Formula  Case  Theory  Remark  Result
P21/m AuAl(010) with 15.0 O atoms per nm², deposited at random and annealed  mean of 2 samples, 160 Å² surface cell, cell with β = 92°  r2SCAN  -  mean Al-O bond length between added atoms and substrate 1.78 Å; mean Au-O bond length between added atoms and substrate 2.24 Å
thin melt-and-quench SiO2 overlayer on the (110) surface of CsCl-type ScAl  40×10¹⁸ atoms/m² layer, arithmetic mean of 2 samples, lateral supercell area 128 Å²  r2SCAN  a learned potential made the layer; the bare face reconstructs in this cell  mean Al-O bond length between added atoms and substrate 1.85 Å; mean Al-Si bond length between added atoms and substrate 2.71 Å; mean Sc-O bond length between added atoms and substrate 2.17 Å; mean Sc-Si bond length between added atoms and substrate 2.87 Å
D513 Cu2Al3(11-20) under a thin melt-quenched SiO2 layer  38×10¹⁸ atoms/m² layer, arithmetic mean of 2 samples, lateral supercell area 142 Å²  r2SCAN  a learned potential made the layer  mean Al-O bond length between added atoms and substrate 1.84 Å; mean Al-Si bond length between added atoms and substrate 2.59 Å; mean Cu-O bond length between added atoms and substrate 2.12 Å; mean Cu-Si bond length between added atoms and substrate 2.30 Å
Al-terminated θ-CuAl2(110) under a thin melt-quenched SiO2 layer  layer of 39 atoms per nm², mean of 2 samples, cut with its top layer 1.35 Å above the next (Al) layer, termination variant 1, 163 Å² surface cell  r2SCAN  a learned potential made the layer  mean Al-O bond length between added atoms and substrate 1.83 Å; mean Al-Si bond length between added atoms and substrate 2.58 Å
CsCl-type NiAl(110) with an ordered adlayer of one O atom per primitive surface cell  primitive surface unit cell  r2SCAN  the layer's order was imposed  mean Al-O bond length between added atoms and substrate 1.77 Å; mean Ni-O bond length between added atoms and substrate 1.94 Å
D019 Al3Y(0001) with 16.0 O atoms per nm², deposited at random and annealed  2-sample average, 137 Å² lateral cell  r2SCAN  -  mean Al-O bond length between added atoms and substrate 1.80 Å; mean Y-O bond length between added atoms and substrate 2.30 Å
CsCl-type RhAl(110) exposed to 15.9 oxygen atoms per nm², deposited randomly, post-deposition annealed  2-sample average, 100 Å² lateral cell  r2SCAN  -  mean Al-O bond length between added atoms and substrate 1.78 Å; mean Rh-O bond length between added atoms and substrate 2.17 Å
Os2Al3-type Ru2Al3(110) with 7.7 O atoms per nm², deposited at random and annealed  mean of 2 samples, 155 Å² surface cell  r2SCAN  -  mean Al-O bond length between added atoms and substrate 1.79 Å; mean Ru-O bond length between added atoms and substrate 2.17 Å
CsCl-type OsAl(110) exposed to 7.9 oxygen atoms per nm², deposited randomly, post-deposition annealed  2-sample average, 102 Å² lateral cell  r2SCAN  the bare face reconstructs in this cell  mean Al-O bond length between added atoms and substrate 1.79 Å; mean Os-O bond length between added atoms and substrate 2.16 Å
Al-terminated L12 Al3Sc(100) with one adsorbed O atom per cell  134 Å² surface supercell  r2SCAN  -  mean Al-O bond length between added atoms and substrate 1.88 Å
P-3m1 Pt2Al3(01-12) with 15.9 O atoms per nm², deposited at random and annealed  2-sample average, 151 Å² lateral cell  r2SCAN  -  mean Al-O bond length between added atoms and substrate 1.80 Å; mean Pt-O bond length between added atoms and substrate 2.12 Å
CsCl-type IrAl(110) exposed to 15.8 oxygen atoms per nm², deposited randomly, post-deposition annealed  2-sample average, 101 Å² lateral cell  r2SCAN  -  mean Al-O bond length between added atoms and substrate 1.78 Å; mean Ir-O bond length between added atoms and substrate 2.16 Å